First-principles data

Q: What does DFT-PBEsol give for the (10-10) surface of Sc2Zr3N4 (space group P-3m1) (5.6 Å film)?
A: The work function φ is 3.44 eV.

Q: What does r2SCAN+D3(BJ) give for a 2D form of OsO2Cl2 (space group I4/mmm) (1 layer thick)?
A: The work function φ is 7.03 eV.

Task: estimate the WC result for the (100) surface of LaNiBN (space group P4/nmm) (7.4 Å film).
Answer: work function φ 2.65 eV

Task: estimate the r2SCAN-L result for the (110) surface of MgSc2Zn (space group P4mm) (film thickness 11.1 Å).
Answer: work function φ 3.33 eV

Task: estimate the DFT-r2SCAN result for the (100) surface of FeCo5Ni12 (space group Cmmm) (10.4 Å film).
Answer: work function φ 4.72 eV

Task: estimate the DFT-HSE06 result for the (100) surface of HfVGe (space group P4/nmm) (film thickness 11.0 Å).
Answer: work function φ 4.15 eV

Q: What does DFT-PBEsol give for the (10-10) surface of Mg4IrRh3 (space group R-3m) (film thickness 6.3 Å)?
A: The work function φ is 4.24 eV.

Q: What does DFT-r2SCAN give for the (11-20) surface of La3Bi2S (space group P-3m1) (4.5 Å film)?
A: The work function φ is 2.91 eV.

Q: What does optB86b-vdW give for the (100) surface of CaCoNiSi2 (space group I-4m2) (film thickness 7.7 Å) (remark: doubtful: the cells may differ in a second way, such as a distortion that only some of them made, so their differences needn't come from the stated change)?
A: The work function φ is 4.26 eV.

Task: estimate the optPBE-vdW result for the (001) surface of ScNbB3 (space group Cmcm) (film thickness 10.9 Å).
Answer: work function φ 3.99 eV

Task: estimate the DFT-HSE06 result for the (110) surface of NaCl-type SnSe (film thickness 14.7 Å) (remark: doubtful).
Answer: work function φ 4.27 eV
Measurements on SnSe (Pnma) find a work function of 3.9 eV.

Task: estimate the DFT-HSE06 result for the (11-20) surface of NbTi2SiC4 (space group P3m1) (6.5 Å film).
Answer: work function φ 3.50 eV